First-principles data

1. I₂RbTl (space group R3m, rhombohedral), (11-20) surface plane, slab thickness = 7.4 Å: GGA-PBEsol surface energy σ 0.16 J/m2
2. Y6CoBr10 (space group P-1), (001) surface, 8.4 Å film: HISS CBM depth below vacuum 3.34 eV